First-principles data

formula & symmetry & case & theory & remark & result \\
\hline
amorphous SiO2 surface bearing 4.1 OH groups per nm² & - & reaction O-[C3H9Si]* + AlMe3 → O-AlMe2* + [C3H9Si]Me (AlMe3 = trimethylaluminium) at a full inhibitor layer of (dimethylamino)trimethylsilane (bound by SiMe3(NMe2) + H* → SiC3H9* + C2H7N; 2.8 per nm²), less one molecule per cell,, at a gas pressure of 10 Pa, in a 1.45 nm² simulation cell & transition-state theory on r2SCAN+rVV10 & not checked against measurements; one patch of a glass that a learned potential made; the slab has a lower form; with estimated vibrations & log10 of the frequency factor for reaction of the adsorbed molecule in s⁻¹ at 250 °C 13.1; decadic logarithm of the rate coefficient in s⁻¹ for reaction out of the adsorbed state at 250 °C -7.3 \\
amorphous In-Ga-Zn oxide (In:Ga:Zn = 4:1:1) & - & O atom (neighbours Ga at 1.85 Å (which has 5 O), In at 2.07 Å (6 O), In at 2.17 Å (6 O)), defect-free, quenched sample 4, 1 eV broadening, energy scale calibrated to ZnO's measured peak & r2SCAN with a full core hole & not checked against measurements; a learned potential made the glass & absolute height of the 1st of 2 peaks in the oxygen K-edge absorption spectrum 1.20 Mb; oxygen K-edge photoabsorption cross section at peak 2 of 2 0.75 Mb \\
a-InGaZnO4 obtained at a quenching rate of 3 K ps⁻¹ & - & O atom (bonded to 1 In and 2 Ga; 3.95 Å from the defect) at interstitial H (charge +1; as a hydroxyl; nearest metals Ga at 2.4 Å, In at 2.6 Å, Zn at 2.7 Å, Zn at 2.7 Å and Ga at 2.9 Å) & DFT (r2SCAN) & such values missed their lab check; a learned potential made the glass & ¹⁷O quadrupolar coupling constant C_Q 5.88 MHz; electric field gradient asymmetry parameter 0.40 \\
IrO2 & P42/mnm & - & PBEsol + Boltzmann transport & the same calculation in r2SCAN missed its lab check & λa at 295 K, electron mean free path from (ρλ)_a/ρph,a 15.8 nm; phonon-limited electron mean free path at 295 K along the c axis, calculated as ρλ divided by the phonon-limited resistivity 14.2 nm; electron mean free path along [100], weighted by contribution to the current, at 295 K 17.9 nm; current-weighted average electronic mean free path in the c direction at 295 K 14.8 nm \\
gas-phase dissociation GaCl2(OSiMe3) → GaCl(OSiMe3) + Cl & - & - & r2SCAN-D4//ωB97X-D3(BJ) & not checked against measurements & D_0 4.19 eV \\
bare W(110) & - & surface W atom (bonded to H and 10 W, and to Cl of the adsorbate; level with the adsorbate-free surface's top heavy atom) beside reacted HCl (split into Cl (on W) and H (on W)), coverage 0.88 per nm² & r2SCAN on r2SCAN+rVV10 geometries & other products may be lower & ground-state Bader charge of W 0.24 e; Q_Bader of W (final state, incl. core-hole charge) -0.32 e \\
a-InGaO (In:Ga = 1:5) & - & Ga atom (bonded to 5 O; 2.47 Å from the defect) at interstitial H (charge -1; as H on metal; nearest metals Ga at 1.7 Å, In at 2.3 Å, Ga at 2.5 Å, In at 2.8 Å and In at 3.1 Å) & DFT (r2SCAN) & such values missed their lab check; a learned potential made the glass; usually not the lowest form at this charge & ⁷¹Ga quadrupolar coupling constant C_Q -13.5 MHz; electric field gradient asymmetry parameter 0.63 \\
H-terminated Si(110) & - & band of the Si-H stretch of SiH bonded to Ge and two Si (2 modes per cell) at the reacting site before the step H* + H* → H2(g) (at two bonded surface atoms (Si-H and Ge-H)), supercell cross-section 1.3 nm² & r2SCAN+rVV10 & not checked against measurements; this method's intensities are noisy on Si and Ge, and weak ones by twofold or more & infrared band strength per cell for out-of-plane polarisation 24 km/mol \\
amorphous TiO2 surface bearing 4.1 OH groups per nm² & - & tetrakis(dimethylamido)titanium adsorbed on a full inhibitor layer of bis(dimethylamino)dimethylsilane (bound by SiMe2(NMe2)2 + H* → SiC4H12N* + C2H7N; 2.0 per nm²), at a gas pressure of 10 Pa, in a 1.46 nm² simulation cell & transition-state theory on rev-vdW-DF2//r2SCAN+rVV10 & not checked against measurements; one patch of a glass that a learned potential made; with estimated vibrations & log10 θ_mol,eq (fractional, non-reactive) at 250 °C -8.3 \\
polar orthorhombic (Pca21) ZrO2 with La on 3.12% of the cation sites and F on 1.56% of the anion sites & - & stress-free, one quasi-random Zr31LaO63F cell & DFT (LDA) & - & ⟨ε^S⟩, static relative permittivity 24.9; clamped static relative permittivity along a (long axis) 21.4; εb at fixed strain (static) 27.0; static dielectric constant parallel to the polarization axis c at constant strain 26.2 \\
Ru at the coincidence interface of Cu(111) with C-terminated 3C-SiC(-1-1-1) & - & one solute atom per 0.72 nm², matched at 13:9 surface cells, rotated by 13.9°, SiC strained by -1.4% and -1.4% & DFT (r2SCAN) & not checked against measurements; an idealized interface, with no sites tried inside the SiC & E_seg,FS (solute, bulk Cu substitutional site to Cu fracture surface, negative if bound) 0.12 eV \\
the aqueous equilibrium [Zr(OH)4(H2O)2] ⇌ [Zr(OH)5(H2O)]⁻ + H⁺ & - & - & r2SCAN-D4/SMD//B3LYP-D4 with no outer waters and a literature proton hydration energy & the same calculation in ωB97M-V/SMD missed its lab check; the method's mean absolute error on like measurements is 4.0 log units & dissociation constant (pKa, 25 °C) 10.6 \\
niobium–palladium neutral-atom pair in isolation & - & head-on impact, CM-frame energies, lowest electronic state obtained & scalar-relativistic Hartree-Fock & not checked against measurements & distance of closest approach at 1 eV 2.117 Å; distance of closest approach at 3 eV 1.906 Å; distance of closest approach at 10 eV 1.636 Å; distance of closest approach at 30 eV 1.395 Å; distance of closest approach at 100 eV 1.138 Å; distance of closest approach at 300 eV 0.913 Å \\
gaseous SiFBr2I & - & name: dibromofluoroiodosilane & binary-encounter-Bethe (BEB) theory on Hartree-Fock orbitals with an ωB97M-V threshold & not checked against measurements & ⟨σ_ion v⟩ for Maxwellian electrons at kT_e = 2 eV 4.1e-16 m³/s; ⟨σ_ion v⟩ for Maxwellian electrons at kT_e = 3 eV 3.5e-15 m³/s; ⟨σ_ion v⟩ for Maxwellian electrons at kT_e = 5 eV 2.3e-14 m³/s; ⟨σ_ion v⟩ for Maxwellian electrons at kT_e = 10 eV 1.2e-13 m³/s \\
m-HfO2(-111) surface with mixed hydroxylation, 2.3 bridging and 2.3 terminal OH per nm² & - & reaction O-H* + O-Hf(OMe)3* → (O)2Hf(OMe)2* + MeOH (later ligand exchange; following O-H* + Hf(OMe)4 → O-Hf(OMe)3* + MeOH; the grafted Hf is bonded to two O of the surface), periodic surface cell, 1.31 nm² & r2SCAN+rVV10 & - & Bader partial charge of the reacting hydrogen atom at the transition state 0.65 e; Bader partial charge of the reacting hafnium atom at the transition state 2.58 e \\
cobalt disilicide & Fm-3m & free-standing (111) slab, 1.23 nm thick,, 12 atomic layers, Si termination top and bottom, bulk-truncated d12(Si–Co) = 0.77 Å, ordered Cl adatoms (8.2 nm⁻²) on the top face only, 300 K, I ∥ [10-1], site-projected within atomic spheres & DFT (r2SCAN) & - & ballistic conductance projected onto the Cl adsorbate, normalized to the total 1.6 %; relative contribution of atomic layer 1 from the top (silicon) to the ballistic conductance 2.4 %; relative contribution of atomic layer 2 from the top (cobalt) to the ballistic conductance 15.9 %; relative contribution of atomic layer 3 from the top (silicon) to the ballistic conductance 2.0 %; relative contribution of atomic layer 4 from the top (silicon) to the ballistic conductance 2.0 %; relative contribution of atomic layer 5 from the top (cobalt) to the ballistic conductance 16.2 % \\
a-C:H network whose H atomic fraction is 36% (represented by C96H54) & - & one CO2 molecule, saddle-point configuration in one cell's bottleneck window, ringed by 24 C atoms, centered 2.03 Å from the nearest glass atom before guest insertion, minimum guest–host separation 1.91 Å (O–H) & r2SCAN+rVV10 & the glass is a bond-switching model; for the intact gas, which may also react with the glass & atoms-in-molecules (AIM) net molecular charge -0.07 e; longest intramolecular bond length 1.172 Å; maximum displacement d_max of any glass atom 0.37 Å; deformation energy of the glass 0.33 eV \\
FCC Cu (111) / C11b Re2Al (103) heterostructure & - & listed bottom to top, common cell with 18:5 surface unit cells, peak strain 1.5%, successive crystals' close-packed directions rotated 3° & RPBE & the same calculation in r2SCAN missed its lab check; an idealized interface & Wad (Re2Al on Cu) 2.76 J m-2 \\
amorphous In-Ga-Zn oxide (In:Ga:Zn = 4:2:3) & - & O atom (bonded to 2 In and 2 Zn at 2.06 to 2.20 Å), defect-free, quenched sample 3 & r2SCAN with semicore states & such values missed their lab check; a learned potential made the glass & ¹⁷O quadrupolar coupling constant C_Q 2.24 MHz \\
substitutional nitrogen impurity (N_O) in amorphous In-Ga-Zn-O of composition In:Ga:Zn = 1:3:2 & - & at the position of a host O atom formerly bound to Ga (1.85 Å), Ga (1.87 Å) and Ga (1.89 Å) & HSE06 (relaxed in HSE06) & a learned potential made the glass; not checked against measurements, and a related check on crystals missed; one site in one model & (+/0) charge transition level below the CBM 1.38 eV; (0/−) charge transition level below the CBM 1.43 eV; (+/−) charge transition level above the VBM 1.38 eV; (+/0) charge transition level above the VBM 1.40 eV; (0/−) charge transition level above the VBM 1.36 eV \\
Ru/o-Hf0.5Zr0.5O2/Ru stack in short circuit ((111)-oriented Pca2_1 film, (0001)-oriented metal) & - & 6 cation planes thick, ordered alloy, hcp Ru strained to fit the film, abrupt single-domain model, polarization counted from cubic fluorite, with 1/2 O removed for each outermost cation at its top interface, polarized away from the top interface & r2SCAN+rVV10 & not checked against measurements; includes any change in the interface's reconstruction & O extraction energy from the stoichiometric interface (μO from O2 at 0 K, no correction applied) 4.06 eV per O removed \\
gaseous SbCl4 & - & name: antimony tetrachloride & ωB97X-D3(BJ) & - & zero-point vibrational energy 0.121 eV; lowest vibrational frequency in the harmonic approximation 70 cm⁻¹; largest harmonic wavenumber 403 cm⁻¹ \\
Ru(cyclo-CH2CHCHCHCHCH)(C6H6)* → Ru(C6H6)* + cyclo-CH2CHCHCHCHCH* on Ru(10-15) & - & - & harmonic transition-state theory on RPBE//rev-vdW-DF2 & - & base-10 logarithm of the forward reaction rate constant in s⁻¹ at 200 °C 10.1; base-10 logarithm of the forward reaction rate constant in s⁻¹ at 300 °C 10.7; base-10 logarithm of the forward reaction rate constant in s⁻¹ at 400 °C 11.1; lg(k_rev/s⁻¹) at 300 °C, site-normalised, unit coverages 3.0 \\
4H-carborundum & - & native C interstitial paired with the H interstitial (C(i)–H(i)), 4H host, defect with charge 0 and Cs point-group symmetry & RPBE at r2SCAN's lattice & - & length of the defect's C-H bond 1.107 Å \\